Computed values

r²SCAN+rVV10 predicts that Ag2 Be2 S5 Sn1 [P1, no. 1] has a mass density of 4.38 g cm⁻³, a decomposition energy (negative if stable) of 64 meV per atom and a cohesion energy of 3.93 eV per atom.
hybrid DFT (HSE06) predicts that B8 H6 O15 [Aem2, no. 39] has a theoretical smallest direct gap of 9.62 eV.
hybrid DFT (HSE06) predicts that CaPdF4 [I4/mcm] has a cell volume per atom of 13.7 A^3/atom.
DFT (PBEsol) gives Co1 Se4 Ti2 [C2/m, no. 12] a modulus of elasticity in shear of 59 GPa and an elastic modulus of 144 GPa.
DFT (r2SCAN) gives Ga2O [P-3m1] a cell volume per atom of 15.8 A^3/atom.
r²SCAN+rVV10 predicts that Bi1 Sb2 Se5 [C2/m, no. 12] (spin polarization neglected) has a mass density of 6.28 g cm⁻³ and a cohesion energy of 3.00 eV per atom.
PBEsol+U+V gives CoAlBO4 [Pnma] (element: Co) an average U value from linear response theory of 7.41 eV, a linear-response inter-site V averaged over the ligands of 0.72 eV and a d-orbital contribution to the valence band maximum from PBEsol+U+V of 15 %.
DFT (r2SCAN) gives Cu4 Si3 [P2_1/m, no. 11] a net spin moment of 0.00 μB/atom.
r²SCAN+rVV10 predicts that CuTaWO7 [P1] has a highest magnetic moment on any atom of 0.95 μB, a saturation magnetic polarisation J_s of 0.00 T and a magnetic energy difference ΔE = E_other − E_FM (lowest-energy other order) of -56 meV per magnetic atom.
DFT (r2SCAN) gives Co2 Li1 Rh1 [F-43m, no. 216] a mass density of 8.11 g cm⁻³, a decomposition energy (negative if stable) of 98 meV per atom, a cohesion energy of 4.11 eV per atom and a DOS at E_F of 0.54 per eV per atom.
DFT (r2SCAN) predicts that La12Ni7 [Im-3] has a net spin moment of 0.00 μB/atom.
r²SCAN+rVV10 gives In2 Pd1 Se4 [P-1, no. 2] a cell volume per atom of 23.4 A^3/atom.